Simulation summary

dissociation step *CHCCHCO → *CHCCH + *CO on the (100) facet of Rh; rev-vdW-DF2 (remark: this method missed its lab check); activation barrier from the adsorbed reactant 0.65 eV; energy of the transition state relative to the gas-phase reactant -3.87 eV
gaseous RhF(NH2), name: amidofluororhodium; binary-encounter-Bethe (BEB) theory on G0W0 levels//ωB97X-D3(BJ) (remark: not checked against measurements; a ground state's spin is unsure); peak total electron-impact ionization cross section 10.2 Å²; electron energy at the peak of the ionization cross section 86 eV
gaseous CoEt(CO)4, name: tetracarbonyl(ethyl)cobalt; ωB97M-V//ωB97X-D3(BJ); change in the cation's energy on relaxing from the neutral's geometry -0.87 eV
amorphous In-Ga-Zn-O (In:Ga:Zn = 2:1:3), O atom (bonded to 1 In, 1 Ga and 1 Zn at 1.82 to 2.10 Å), undefected host, quenched structure no. 7; r2SCAN with semicore states (remark: such values missed their lab check; a learned potential made the glass); quadrupole coupling C_Q of ¹⁷O 4.97 MHz
Ge:Zn (Fd-3m, [Zn] = 3.4×10²⁰ cm⁻³, 0.781% of Ge sites), periodic dopants in the neutral charge state, undoped r2SCAN lattice vectors, spin-orbit effects omitted, bottom of the conduction band taken at L; LAK on r2SCAN geometries (remark: the same calculation in HSE06 missed its lab check); calculated change in the band gap (undoped host with as many holes in jellium) 0.003 eV; rise of the absorption edge (undoped host with as many holes in jellium) 0.581 eV; optical effective mass (undoped host with as many holes in jellium) 0.297 m_e; unscreened plasma energy (undoped host with as many holes in jellium) 1.78 eV
cleavage of the Hf–O bond of HfF₃–OSi(OH)₃, a molecular model of hafnium silicate, by H₂O₂ in aqueous solution with retention of the O–O linkage, microsolvated by 3 extra waters, 1 mol/L etchant, metal binds the entering ligand first; ωB97M-V/SMD//B3LYP-D4 (remark: this method missed its lab check; the change with temperature is unreliable; B3LYP-D4 and ωB97M-V disagree, so the saddle may be misplaced; the metal has fewer neighbors than in many solids, so may react far more easily than its film; the metal may hold too few waters; ωB97M-V's barriers on metals are below measured ones; forms with a further bridge, which can be much lower, were left out); Gibbs energy barrier at 80 °C (largest rise from the reactants or any minimum reached first) 36.3 kJ/mol; log10 of the Eyring rate per bond in s⁻¹ (80 °C, 1 mol/L of etchant) 7.5
cubic silicon carbide (SiC) (F-43m), shear plane (110), shear direction [1-10], remaining stresses zero; RPBE; true shear stress (at 42% shear strain) 35.5 GPa; true shear stress (at 45.5% shear strain) 36.6 GPa; true shear stress (at 49% shear strain) 37.4 GPa; true shear stress (at 52.5% shear strain) 36.4 GPa
Si-terminated Mo₃Si(110) with one Si atom in the surface plane replaced by Ir; BEEF-vdW on rescaled rev-vdW-DF2 geometries (remark: the same calculation in rev-vdW-DF2 missed its lab check on pure metals); substitution energy (Ir taken from solid Ir, Si returned to solid Si) 1.69 eV; segregation energy (from the like site 3.2 Å deep, negative if this site is favored) 0.62 eV
α-PbO₂-structured TiO₂ with 2 In_Ti and 1 Mo_Ti substitutions in 16 formula units, lowest-energy configuration found, zero stress, space group P1; r2SCAN+rVV10 (remark: not checked against measurements; the α-PbO2-type cell's phonons weren't tested); shortest lattice constant 4.580 Å; middle lattice constant 4.949 Å; longest lattice constant 5.571 Å; volume per formula unit 31.57 Å³; largest displacement from an ideal site 0.27 Å
elementary step *NiCl₂ + *Si(CH₃)₃ → *NiCl + *SiCl(CH₃)₃ on the Ni(111) surface; r2SCAN+rVV10//rev-vdW-DF2 (remark: the same calculation in rev-vdW-DF2 missed its lab check; only an estimate, as no saddle converged); activation barrier from the separately adsorbed reactants 1.75 eV
hexagonal rhenium (Re) (P6₃/mmc), shear plane (0001), shear direction [2-1-10], remaining stresses zero; RPBE (remark: in r2SCAN the structure is unstable, or nearly so, even before it's strained); true shear stress (at 15.8% shear strain) 16.0 GPa; true shear stress (at 17.5% shear strain) 15.1 GPa
bare Ir(111), ordered monolayer of the thiol C6H5F9S (R-SH → RS* + ½ H2, R = 1H,1H,2H,2H-perfluorohexyl), 2.62 molecules per nm², 1 per cell; BEEF-vdW on rev-vdW-DF2 geometries (remark: this kind of calculation missed its lab check; such changes were mostly too negative); change in work function on coating -0.40 eV
gas-phase dissociation Ti(NHtBu)(OMe)3 → Ti(OMe)3 + NHtBu; r2SCAN-D4//ωB97X-D3(BJ) (remark: not checked against measurements); bond dissociation energy at 0 K 3.32 eV
CHCHCHCHC adsorbed on Si/Ti-terminated C54-TiSi2(131) (axes a < b < c); RPBE//rev-vdW-DF2 (remark: the same calculation in rev-vdW-DF2 missed its lab check); formation energy (against CH4(g) and H2(g)) 6.48 eV
formation of [Au(C₃H₂O₄)₂]⁻ from [Au(C₃H₃O₄)(OH)(H₂O)₂]⁺ and C₃H₂O₄²⁻ in aqueous solution with release of 3 H₂O, ligand, in any protonation state: malonate; PBE0-D3(BJ)/SMD//B3LYP-D4 with 12 explicit outer waters (remark: the same calculation in ωB97M-V/SMD missed its lab check; the method's mean absolute error on like measurements is 3.3 log units); log10 of the binding constant at 25 °C 6.7
antipolar orthorhombic (Pbca) Hf0.75Zr0.25O2 with Ba on 6.25% of the cation sites and compensating vacancies on 3.12% of the O sites, stress-free, one quasi-random Hf23Zr7Ba2O62 cell; DFT-PBEsol (remark: not checked against measurements); energy relative to the polar Pca21 phase -25.7 meV per formula unit
hydroxylated α-cristobalite SiO₂(101) (single silanols, 4.9 OH/nm²), C atom (in a molecule with no bond to the surface; bonded to 2 H, N and C; one of 2 alike) of intact adsorbed ethylenediamine, at a coverage of 0.61/nm²; r2SCAN+rVV10; bond length C-H 1.09 Å; bond length C-N 1.47 Å; bond length C-C 1.53 Å; height above the adsorbate-free surface's top heavy atom 2.5 Å
AlSb:C (F-43m, [C] = 1.1×10²¹ cm⁻³, 6.25% of the Sb sublattice), non-SOC calculation, ordered array of charge-neutral dopants, undoped r2SCAN+rVV10 cell parameters; DFT-r2SCAN (remark: the same calculation in HSE06 missed its lab check); calculated change in the band gap on doping (between the host-like band edges) -0.118 eV
SnO₂ glass, one H2O molecule; transition-state theory on rev-vdW-DF2 on r2SCAN+rVV10 geometries (remark: not checked against measurements; a learned potential made the glass; for the intact gas, which may also react with the glass; may be too low, as a cell with no path isn't counted; uncertain by an order of magnitude or more; a real film may be far more permeable; in some cells the barrier is only a lower bound for its path); log10 of the permeability in mol/(m s Pa) (dilute gas, 200 °C, median from one cell) -43.8; log10 of the permeability in mol/(m s Pa) (dilute gas, 400 °C, median from one cell) -35.7
interstitial Si near the interface of Si4O5N2 on Si(001), 1.2 Å into the Si from interface 1, bonded to 1 N + 1 O + 1 Si at charge +2, bonded to 1 N + 3 Si at charge 0, Fermi level at the VBM of Si, against Si; DFT-HSE06 (remark: one site in one model; not checked against measurements); formation energy (charge +2) 2.29 eV; formation energy (charge +1) 2.72 eV; formation energy (charge 0) 3.02 eV
Sc at the Σ3 (110) twist grain boundary in bcc Mo, substituting for Mo, 4.75 solute atoms per nm²; r2SCAN + Landauer transport (remark: this method missed its lab check on pure metals' clean boundaries; the solute hardly binds there; the solute's site lies off the boundary plane; the solute changed the boundary's structure; may not be converged); specific resistance added to the clean boundary's 0.389 fΩ m²; specific resistance 1.15 fΩ m²; mean electron reflection probability 57.1 %; Landauer conductance per area 0.4966 ×10¹⁵ S/m²
Si-Si back-bond oxidation of edge SiH(OH)-Si on an H-saturated Si10 cluster mimicking a (100) silicon face, by peroxyacetic acid and HF in water, 1 mol dm⁻³ preassociated etchant, 3 further water molecules treated explicitly, oxidation in more than one elementary step; r2SCAN-D4/SMD//B3LYP-D4 (remark: this method missed its lab check; the change with temperature is unreliable); log10 of the Eyring rate per bond in s⁻¹ (80 °C, 1 mol/L of preassociated etchant) 2.3
adsorbate-free MgO(100), reaction MgCl2(PEt3)2* + 2 H* (on O) → Mg vacancy holding 2 H + MgCl2(PEt3)2(g) at a top Mg atom (originally bonded to 5 O), 1.41 nm² surface cell; rev-vdW-DF2//r2SCAN+rVV10 (remark: not checked against measurements; a state may be metastable; crowded by its periodic images); desorption energy of the etch product 2.26 eV
amorphous In-Ga-Zn-O (In:Ga:Zn = 5:1:3), O atom (bonded to 3 In and 1 Zn at 1.99 to 2.35 Å), undefected host, quenched structure no. 6; r2SCAN with semicore states (remark: such values missed their lab check; a learned potential made the glass); quadrupole coupling C_Q of ¹⁷O 2.96 MHz
the reaction Ru(hfac)2(CO)2* → Ru(hfac)2(CO)* + CO* on Ru(0001) precovered with 3.8 NH per nm², 1.59 nm² cell, hfac: hexafluoroacetylacetonate; RPBE//rev-vdW-DF2 (remark: any barrier to entering the layer is left out); energy of the transition state relative to the gas-phase reactant 1.02 eV
hexagonal tantalum disilicide (TaSi₂) (P6₂22), chromium diffusion via vacancies, Ta-substitutional, in a pair with V_Ta, rich limits at Δμi = 0 or zero vacancy formation energy, whichever is reached first, without other compounds; PBEsol on r2SCAN geometries (remark: the same calculation in r2SCAN missed its lab check; an upper bound; a lower path may be missing; diffusion in real samples may be far faster); activation energy of diffusion with equilibrium vacancies (Ta-rich) 9.03 eV; activation energy of diffusion with equilibrium vacancies (Si-rich) 7.29 eV
Al-site In near the a-Al₂O₃/a-InGaZnO₄ interface, 4-coordinated site (all O) in amorphous Al₂O₃, 2.0 Å away from interface 2; DFT-r2SCAN (remark: one site in one model; shallow levels aren't counted); stable charge across the gap of amorphous InGaZnO4 0.00 e
pristine Cu(111) after an uptake of 18.2 O atoms nm⁻², recoil ejection of O from the surface, O recoil perpendicular to and away from the surface, outermost site, 3 O–Cu surface bonds, cell area 0.66 nm², 0 K; r2SCAN molecular dynamics (remark: not checked against measurements); outward kinetic energy left to the O once it has escaped (estimated after a recoil of 7.122 eV) 0.16 eV; outward kinetic energy left to the O once it has escaped (estimated after a recoil of 9.758 eV) 2.76 eV
ZrBr* dissociation into Zr* and Br* on the Si-terminated ZrSi₂ (021) slab, axes labelled so that c < a < b; rev-vdW-DF2 (remark: this method puts whole depositions too far uphill); reaction energy (each species adsorbed separately) 0.58 eV
adsorbate-free Ta(110), reaction MoF6 → MoF5* + F* (dissociative adsorption), 1.23 nm² surface cell; r2SCAN+rVV10 (remark: not checked against measurements; the path was followed in a higher electronic state); adsorption energy before reaction (negative if bound) -4.00 eV
Y atom dissolved interstitially in amorphous Ru₇₀Ta₃₀, optimized from starting points in the largest free-volume pockets, avg. over sites; DFT-r2SCAN (remark: a learned potential made the glass); Bader charge of Y (at the easiest hop's saddle) 1.47 e; Bader volume of Y (at the easiest hop's saddle) 13.2 Å³; magnetic moment of Y (at the easiest hop's saddle) 0 μB; distance from Y to its nearest atom (at the easiest hop's saddle) 2.61 Å
amorphous Si4O5N2, reaction Si-O + HCl → Si-Cl + H-O of one molecule with one Si-O bond, at one 1.63 Å bond picked for a low transition state, with the attacked Si bonded to 3 O and 1 N, and the leaving O to 2 Si at an angle of 131° to the bond; PBE0-D3(BJ) on r2SCAN+rVV10 geometries (remark: barely checked against measurements; a learned potential made the glass; probably about 0.2 eV too low, to judge by coupled cluster on molecules; the attacked bond doesn't fully break); transition-state energy (relative to the free gas and the empty glass) 0.47 eV; activation barrier (from the molecule's lowest state beside the bond) 0.91 eV